Calculated properties

We ran BEEF-vdW on ErIrGe3 in I4mm and found that its net spin moment is 0.48 μB per atom. When RbCsBr2Cl4 in R-3m (superlattice with 1/1 periodicity) is calculated with SevenNet-l3i5 (machine-learned potential), the cell volume per atom is 35.2 Å³/atom. We ran PET-OMat-S (machine-learned potential) on InNb2TiMg2 in Cm (superlattice with 2/2 periodicity) and found that its ΔHf is 0.11 eV/atom. When Al8Fe2CoMn in P4/mmm (superlattice with 1/1 periodicity) is calculated with BEEF-vdW, the cell volume per atom is 13.0 Å³/atom. When TiHfO in P2/c (superlattice with 2/2 periodicity) is calculated with BEEF-vdW, the near-Fermi-level density of states (DOS, window half-width ≈ 0.4 eV) is 0.361 states/eV per atom. When Ti2SeS in P-6m2 (1 + 1 superlattice) is calculated with HSE12s, the near-Fermi-level density of states (DOS, window half-width ≈ 0.4 eV) is 0.166 states/eV per atom. We ran PET-OMAD-S (machine-learned potential) on Ti3Ta in Pmmn (remark: doubtful: it relaxed to a cell whose proportions differ from the given one's by over 8%) and found that its cell volume per atom is 17.0 Å³/atom. When Y2Si3Ge3 in C2/m (superlattice with 2/2 periodicity) is calculated with PBEsol, the near-Fermi-level density of states (DOS, window half-width ≈ 0.4 eV) is 0.349 states/eV per atom. When IrSnS in P21/c is calculated with HSE06, the cell volume per atom is 18.6 Å³/atom. When Co2Pt4WMo in C2/m (superlattice with 2/2 periodicity) is calculated with PBEsol+DMFT, the calculated Eg is 0.00 eV. When magnesium metasilicate post-perovskite is calculated with r²SCAN, the cell parameter a is 2.684 Å, the b lattice parameter is 9.080 Å, the lattice parameter c is 6.650 Å, the mass density is 4.114 g/cm^3, the mean nearest-neighbor separation is 1.843 Å and the Si–neighbour distance averaged over the 6 closest atoms is 1.800 Å. In the lab, MgSiO3 (orthopyroxene, Pbca) shows a density of 3.198 g/cm³. We ran HSE06 on PtCuCr6 in Pm-3 (superlattice with 1/1 periodicity) and found that its near-Fermi-level density of states (DOS, window half-width ≈ 0.4 eV) is 0.863 states/eV per atom. We ran TM on CdI2-type germanium disulphide and found that its calculated Eg is 0.87 eV. In experiments on GeS2 (amorphous), the optical gap is 3.07 eV. We ran r²SCAN on Cr2LuYO8 in I-4m2 (superlattice with 1/1 periodicity) and found that its net spin moment is 0.17 μB per atom. We ran rMS-RPBEl on SnPd4Ca2GeSi2 in P4mm (superlattice with 2/2 periodicity) and found that its calculated Eg is 0.00 eV. When CoTiSi in Pnma is calculated with optPBE-vdW (remark: doubtful: it includes the strain energy of another functional's geometry), the ΔHf is -0.75 eV/atom.